Calculated properties

r2SCAN run on Pt2Si (I4/mmm), +2% uniaxial strain along [110], other dimensions held finished: mean distance to the nearest neighbour = 2.487 Å, shortest distance from Si to its first shell of neighbours = 2.487 Å, longest distance from Si to its first shell of neighbours = 2.487 Å
r2SCAN run on HfTaV2O6 (#146), in the TiTaV2O6 lattice finished: mean distance to the nearest neighbour = 2.018 Å, mean distance from the Hf site to its 6 nearest neighbours = 2.077 Å
r2SCAN run on Hf4TiNbN6 (#156), sheared by +1.8% between the [0001] and [1-100] axes finished: mean distance to the nearest neighbour = 2.198 Å, shortest distance from Nb to its first shell of neighbours = 2.237 Å, longest distance from Nb to its first shell of neighbours = 2.273 Å
r2SCAN run on Pt3Pd4 (#146), in the Pt3Ni4 lattice finished: mean distance to the nearest neighbour = 2.612 Å, mean distance from the Pd site to its 12 nearest neighbours = 2.629 Å
PBEsol run on TlNbF8 (#38), in the ScNbF8 lattice finished: mean distance to the nearest neighbour = 1.969 Å, mean distance from the Tl site to its 6 nearest neighbours = 2.157 Å
HSE06 run on monoclinic Cu2SiS3, sheared by +3.6% between the [100] and [010] axes finished: mean distance to the nearest neighbour = 2.178 Å, shortest distance from Si to its first shell of neighbours = 2.087 Å, longest distance from Si to its first shell of neighbours = 2.238 Å
r2SCAN run on Co2AlSi2 (P-3m1), +3.38% shear strain between [1-100] and [11-20] finished: mean distance to the nearest neighbour = 2.264 Å, shortest distance from Co to its first shell of neighbours = 2.246 Å, longest distance from Co to its first shell of neighbours = 2.730 Å
HSE06+D3 run on Hf2SnS5Se (P3m1), +3% biaxial strain in the (0001) plane, other dimensions held finished: mean distance to the nearest neighbour = 2.582 Å, shortest distance from Se to its first shell of neighbours = 2.678 Å, longest distance from Se to its first shell of neighbours = 2.678 Å
PBEsol run on BaNiO2 (#152), 120° spin configuration finished: mean distance to the nearest neighbour = 2.064 Å
r2SCAN run on NiO (R3m) finished: mean distance to the nearest neighbour = 1.922 Å, lattice constant a = 3.050 Å, mean distance from the Ni site to its 4 nearest neighbours = 1.938 Å
r2SCAN run on B2 ruthenium monoaluminide (#221), +1.6% equibiaxial strain in (110), other strain components zero finished: mean distance to the nearest neighbour = 2.597 Å, shortest distance from Ru to its first shell of neighbours = 2.597 Å, longest distance from Ru to its first shell of neighbours = 2.624 Å
r2SCAN run on WIr (#65), sheared by +4.5% between the [001] and [100] axes finished: mean distance to the nearest neighbour = 2.666 Å, shortest distance from Ir to its first shell of neighbours = 2.671 Å, longest distance from Ir to its first shell of neighbours = 2.818 Å